DFT results

Calculations on Hf2SnSiO8 in I-4m2, no. 119 with DFT-r2SCAN (remark: doubtful: the cell and its end members may not have kept one structure) yield a mixing energy relative to HfSiO4 and HfSnO4 in the I41/amd structure of 35.45 meV/atom.